[rev-vdW-DF2] Al(CH3CH(CH2)CH3)Cp adsorbed on Al/Ru-terminated RuAl(110) (remark: an adsorbate's ring lies on the surface, and has nearly left its metal; some starts fell apart, so it may be short-lived): shortest Al–Ru bond length between adsorbate and surface = 2.52 angstrom, minimum Al-Al bond length between adsorbate and surface = 2.61 angstrom, shortest C–Al bond length between adsorbate and surface = 2.25 angstrom, shortest C–Ru bond length between adsorbate and surface = 2.23 angstrom, maximum Al–C bond distance in the adsorbate = 2.23 angstrom, longest C-C bond length in the adsorbate = 1.54 angstrom